scheelite strontium tungsten oxide
functional: r2SCAN
volume: 15 Å³ per atom

monoclinic As2PtSi2 (space group P21/c, No. 14)
functional: r²SCAN+rVV10
formation energy per atom: -0.2 eV per atom

tetragonal Br5H4In4N (space group P-4, No. 81)
functional: a fit to the RPA's screening (on r²SCAN's bands)
range-separation parameter μ: 1.15 Å⁻¹

trigonal Sb2Te5 (space group P-3m1, No. 164)
functional: rev-vdW-DF2
formation energy per atom: 0.1 eV per atom

orthorhombic O8W3 (space group Cmmm, No. 65)
functional: r2SCAN
555 nm reflectivity contrast between light polarizations: 60 points

orthorhombic CaO6Pt3 (space group Cmmm, No. 65), temperature: 300, mass of: Pt, mass: 75.0
functional: Boltzmann equation in r²SCAN, with Pt's mass set to 75
average lattice thermal conductivity at 300 K (BTE, r2SCAN) with the atomic mass of one element changed: 44.09 W/(m·K)
lattice thermal conductivity along the most conductive direction at 300 K (BTE, r2SCAN, atomic mass of one element changed): 52.14 W/(m·K)
lattice thermal conductivity along the least conductive direction at 300 K (BTE, r2SCAN, one element's atomic mass modified): 37.98 W/(m·K)
ratio of maximum to minimum directional lattice thermal conductivity at 300 K from the Boltzmann transport equation with r2SCAN and an altered atomic mass for one element: 1.37
direction-averaged κL at 300 K without isotope scattering (r2SCAN phonon BTE, modified atomic mass for one element): 44.60 W/(m·K)
mean relative phonon linewidth at 300 K (BTE, r2SCAN, one element's mass changed): 0.55 %

hexagonal FeN (iron mononitride) (space group P63mc, No. 186)
functional: r2SCAN
pressure coefficient of the highest zone-center phonon frequency: 3.26 cm⁻¹ per GPa
Grüneisen constant of the highest-wavenumber vibration at the Brillouin zone centre: 0.92
pressure-induced shift rate of the highest-frequency Raman peak: 4.90 cm⁻¹ per GPa
minimum Grüneisen parameter of zone-center modes above 50 cm⁻¹: -1.16
B (hydrostatic compression): 166 GPa

Li3Ta2NbIr3Ga3 (space group P3m1)
functional: r2SCAN
rigidity modulus: 92 GPa
Young's modulus of elasticity: 238 GPa

orthorhombic CuRbS3Te (space group Pbca, No. 61)
functional: r²SCAN+rVV10
maximum M2 (longitudinal acoustic mode): 249.16 10⁻¹⁵ s³/kg
largest Brillouin scattering figure of merit n⁷p²/ρv: 5467.9 10⁻⁹ m² s/kg
dn_avg/dP: 69.94 10⁻³ per GPa
maximum stress-optic coefficient: 33.1 per TPa

rhombohedral Bi2Li5MgSbSr (space group R3m, No. 160)
functional: strained cells' stresses (r²SCAN+rVV10)
input longitudinal modulus for the AMSET calculation: 65 GPa

trigonal Mg2SiO4 (dimagnesium silicate) (space group P-3m1, No. 164)
functional: HSE06
theoretical lowest direct bandgap: 6.67 eV
measured: Mg2SiO4 (forsterite, Pnma): band gap = 8.8 eV

hexagonal NO2ScSi (space group P63cm, No. 185)
functional: r2SCAN
crystallographic density Dx: 4.07 g/cm3
cohesive energy: 6.54 eV per atom

tetradymite (Bi2STe2) (space group R-3m, No. 166)
functional: r²SCAN+D4
formation energy per atom: -0.3 eV per atom

tetragonal AlAsO4 (aluminum orthoarsenate) (space group I-4, No. 82)
functional: r2SCAN
lattice thermal conductivity along the most conductive direction at 300 K (BTE, r2SCAN): 8.22 W/(m·K)

cubic NaSbSe2 (space group Fd-3m, No. 227), (100) face
functional: r2SCAN
ionization energy: 4.7 eV

ZnAl (space group P63/mmc)
functional: r2SCAN
principal plasma energy ratio ħω_p,mid/ħω_p,max: 0.97
flat-surface solar absorptance: 11 %
luminous transmittance in daylight (10 nm film): 9 %
plasmonic quality factor −ε1/ε2 at 633 nm: 2.19
reflectivity at 633 nm: 90 %
633 nm reflectivity contrast between light polarizations: 1 points

hexagonal HfNaS2 (space group P63/mmc, No. 194)
functional: rev-vdW-DF2
crystallographic density Dx: 5.71 g/cm3
signed distance to the hull of all other phases (positive above): 45 meV/atom
Fermi-level density of states: 0.57 per eV per atom

monoclinic SiAs (silicon monoarsenide) (space group P21/m, No. 11)
functional: r2SCAN
formation energy per atom: -0.1 eV per atom

tetragonal Mo2SiTc (space group P42/mmc, No. 131), (112) face
functional: r2SCAN
E_surf: 2.6 J/m2

hexagonal Ca9Pd (space group P63/mcm, No. 193), wavelength: 633, thickness: 10
functional: r2SCAN
lowest plasma energy ħω_p over all polarisations: 2.10 eV
principal plasma energy ratio ħω_p,mid/ħω_p,max: 0.87
width of the transparency window above the lowest plasmon: 0.00 eV
reflectivity at 633 nm: 74 %
plasmonic quality factor −ε1/ε2 at 633 nm: 1.81
CIELAB lightness: 88

orthorhombic CuO6Pt2Sr (space group Cmmm, No. 65), temperature: 300
functional: r²SCAN+U
four-phonon contribution to the total scattering rate of heat-carrying phonons at 300 K (BTE, r2SCAN+U): 6.7 %
mean free path at which the normalized cumulative κph reaches 0.5 at 300 K in r²SCAN+U BTE calculations: 132.3 nm

monoclinic AsGe3P (space group C2/m, No. 12)
functional: HSE06
theoretical lowest direct bandgap: 0.49 eV
crystallographic density Dx: 4.39 g/cm3
signed distance to the hull of all other phases (positive above): 68 meV/atom

monoclinic F4LuRb (space group P21/m, No. 11)
functional: r2SCAN
remark: without LO-TO splitting
highest Γ-point phonon frequency: 460 cm^-1

orthorhombic LiN9Sc5Zr3 (space group Imm2, No. 44)
functional: r2SCAN
volume: 11 Å³ per atom